| formula | symmetry | system | functional | remark | result |
|---|---|---|---|---|---|
| cubic AgBC₄N₄ | P4̄3m, No. 215 | substitutional Cl impurity at the C site (Cl_C), 3.57% Cl-doped | r2SCAN+D4 | - | net spin magnetic moment per cell 1 μ_B; maximum site-projected spin moment 0.604 μ_B |
| BaSb | P-62m | neutral Ba vacancy (site 2 of 2), 36-atom cell | HISS | - | maximum site-projected spin moment 0.198 μ_B |
| Ag2CuSiS4 | I-4 | Sb substituting for Cu, 1 in 4 | DFT-HSE06 | - | substitutional energy -0.9 eV |
| orthorhombic ZrNi₅B₂ | Immm, No. 71 | (100) slab, 8.4 Å thick film | DFT (LDA) | - | calculated VBM–CBM gap 0.0 eV |
| monoclinic Sc₅SiSe₂S₂ | C2/m, No. 12 | - | SCAN | doubtful: it includes the strain energy of another functional's geometry | Sc₅SiSe₄–Sc₅SiS₄ mixing energy (I4/m endmembers as reference) 9.521 meV/atom |
| monoclinic ordered Sn₁.₅Si₁.₅N₄ | C2, No. 5 | neutral N monovacancy (V_N) (site 1 of 4), 28-atom simulation cell | DFT-HSE06 | - | largest displacement of a host atom 0.346 angstrom |
| MgTiO3 | P-1 | neutral Ti vacancy, 30-atom cell, from the pure elements | optB88-vdW | doubtful: it includes the strain energy of another functional's geometry | energy of formation 15.2 eV |
| monoclinic Ca₂Zn₃Al | Cm, No. 8 | (010) slab, 6.7 Å thick film | DFT-PBEsol | - | surface formation energy 1.1 J m⁻² |
| tetragonal Zr₂BiO₂ | I4/mmm, No. 139 | (101) slab, 3.5 Å thick film | DFT-r2SCAN | - | average nearest-neighbor distance 2.274 angstrom; slab thickness between the outermost nuclei 2.428 angstrom; shortest interatomic distance 2.094 angstrom |
| orthorhombic AgInBi | Immm, No. 71 | (001) slab, 5.9 Å thick film | DFT (LDA) | doubtful: it includes the strain energy of another functional's geometry | surface formation energy 0.9 J m⁻² |
| orthorhombic Au₅Ag₆Zn | Immm, No. 71 | (001) slab, 18.1 Å thick film | DFT-PBEsol | doubtful | mean density of states in a window of roughly ±0.2 eV centred on EF 0.303 states/eV per atom |
| tetragonal ordered Ta₀.₂Nb₀.₈Mo | P4/mmm, No. 123 | (110) slab, 6.8 Å thick film | SevenNet-l3i5 (machine-learned potential) | - | surface formation energy 2.2 J m⁻² |
| Mg6PtIn2 | P31m | Ag substituting for In, 1 in 12 | DFT-r2SCAN | - | substitutional energy 0.1 eV |
| monoclinic GeCu₂O₄ | C2/c, No. 15 | substitutional B impurity at the Ge site (B_Ge), 1-in-4 replacement | DFT-HSE06 | doubtful: it includes the strain energy of another functional's geometry | substitutional energy 1.8 eV |
| tetragonal Hf₂TaRu | P4/mmm, No. 123 | (110) slab, 9.1 Å thick film | DFT-HSE06 | - | mean density of states in a window of roughly ±0.2 eV centred on EF 0.658 states/eV per atom |
| orthorhombic Zn₃SSeTe | Imm2, No. 44 | (100) slab, 8.1 Å thick film | rVV10 | - | ionization potential 5.3 eV |
| V3N2 | R-3c | (0001) surface, 9.4 Å film | DFT-HSE06 | doubtful: it includes the strain energy of another functional's geometry | surface formation energy 2.7 J m⁻² |
| hexagonal Ru₂B₃ | P6₃/mmc, No. 194 | substitutional Na impurity at the Ru site (Na_Ru), 1-in-16 replacement | DFT-PBEsol | - | substitutional energy 5.2 eV |
| rhombohedral CdAlAsSe | R3m, No. 160 | - | PET-OMAD-S (machine-learned potential) | - | average volume per atom 25 Å³ per atom |
| Hf4SiP | P4/mcc | - | DFT-PBEsol | - | ΔHf -0.9 eV atom⁻¹ |
| trigonal HfZrO | P3m1, No. 156 | (112̄0) slab, 4.8 Å thick film | WC | - | vacuum work function 2.6 eV |
| CoPdNi10 | Imm2 | - | DFT-PBEsol | - | mean density of states in a window of roughly ±0.4 eV centred on EF 1.513 states/eV per atom; spin polarisation in the vicinity of the Fermi level -68.83 %; maximum site-projected spin moment 1.807 μ_B |
| tetragonal BaGa₄Al₃ | P4/mmm, No. 123 | substitutional Zn impurity at the Al site (Zn_Al) (8-fold site), 16.7% Zn-doped | MS-PBEl | doubtful: the k-mesh, or the interpolation on it, may be too coarse | mean density of states in a window of roughly ±0.4 eV centred on EF 0.250 states/eV per atom |
| monoclinic Ga₂TeS₄ | C2/m, No. 12 | - | HSE06+D3(BJ) | - | calculated VBM–CBM gap 2.2 eV |